Crystal & Space group & Case & Theory & Remark & Highest-frequency Γ mode without LO–TO splitting [cm⁻¹] \\
\hline
copper aluminum selenide CuAlSe₂ & No. 84 & +2.25% biaxial strain in the (001) plane, other dimensions held & HSE & without LO-TO splitting & 440 \\